[HSE06] corundum (Al₂O₃), substitutional Hf impurity at the Al site, charge 0, spin 1/2, about C3 symmetry, nucleus: Al with 6 O at 1.82 to 1.99 Å, 2.91 Å from the atom with the most spin, mean of 3 alike (remark: the isotropic part lacks core polarization): ²⁷Al isotropic hyperfine coupling constant = 11.3 MHz, axial part b of the aluminum-27 hyperfine interaction (A∥ = A_iso + 2b) = 0.48 MHz
[DD-PBE0 on HSE06 geometries] wurtzite AlN, H–C defect pair (Hᵢ–C_N), charge -1, spin 1/2, about Cs symmetry, nucleus: Al with 4 N at 1.85 to 1.90 Å, 4.06 Å from the atom with the most spin, mean of 2 alike (remark: this charge is never the stable one; the isotropic part lacks core polarization): ²⁷Al isotropic hyperfine coupling constant = 15.1 MHz, axial part b of the aluminum-27 hyperfine interaction (A∥ = A_iso + 2b) = 1.10 MHz